First-principles data

thermal atomic layer deposition of Mo on Mo(110) from MoOCl$_4$ and NH$_3$, with MoOCl$_4$ dosed first, doses: 10 Pa for 2 s then 100 Pa for 10 s, with 5 s purges | a mean-field microkinetic model on optB88-vdW//rev-vdW-DF2 (worse than guessing on published processes) (remark: this model missed its lab check; saturation is unsure, as dense layers rebuild the surface; no growth of Mo, with solid MoCl2 favoured; that may be false, as this functional puts deposition too far uphill; not yet steady) | net Mo growth per cycle (100 °C): 0.00 atoms/nm²
interstitial O in amorphous In-Zn oxide (In:Zn = 1:2), at a site where it rests at charge 0 as a peroxide ion, with O bonded to Zn at 1.99 Å, In at 2.13 Å, Zn at 2.45 Å, and O bonded to Zn at 2.08 Å, In at 2.30 Å, In at 2.31 Å | HISS (remark: a learned potential made the glass; not checked against measurements, and a related check on crystals missed; one site in one model; includes a lasting rearrangement of the glass) | transition level below conduction band (0/-2): 1.27 eV | transition level above valence band (0/-2): 1.66 eV